{"compound": "ordered In0.25Al0.75As0.75Sb0.25", "space_group": "R3m, No. 160", "system": "(11-20) slab, t_film = 8.4 Å", "method": "r²SCAN", "electron affinity [eV]": 4.01}
{"compound": "PbCuF4", "space_group": "C2/m, No. 12", "system": "(0 1 0) slab, t_film = 11.5 Å", "method": "LDA+U", "remark": "doubtful: the cells may differ in a second way, such as a distortion that only some of them made, so their differences needn't come from the stated change", "electron affinity [eV]": 6.20}
{"compound": "FrAuI2Cl", "space_group": "I4/mmm, No. 139", "system": "(1 0 0) slab, t_film = 12.2 Å", "method": "HISS", "electron affinity [eV]": 4.92}
{"compound": "ordered MgSe0.5Te0.5", "space_group": "R3m, No. 160", "system": "(11-20) slab, t_film = 15.3 Å", "method": "GGA-PBEsol", "electron affinity [eV]": 3.63}
{"compound": "Pd2Se3", "space_group": "Cmcm, No. 63", "system": "atomically thin sheet, number of layers: 1", "method": "revTPSS", "electron affinity [eV]": 4.26}
{"compound": "ordered SrS0.8Se0.2", "space_group": "C2/m, No. 12", "system": "(1 0 0) slab, t_film = 18.4 Å", "method": "HSE", "electron affinity [eV]": 2.37}
{"compound": "BiPO4 (bismuth phosphate)", "space_group": "Cmcm, No. 63", "system": "(1 0 0) slab, t_film = 3.5 Å", "method": "PBEsol+D3(BJ)", "electron affinity [eV]": 4.05}
{"compound": "CdGe2O5", "space_group": "P-1, No. 2", "system": "(0 1 0) slab, t_film = 9.9 Å", "method": "HSEsol", "electron affinity [eV]": 4.64}